According to MACE-MPA-0 (machine-learned potential), tetragonal Ca2LiPt4Ge3 (space group P-4m2, No. 115) has a volume of 18.8 Å³ per atom.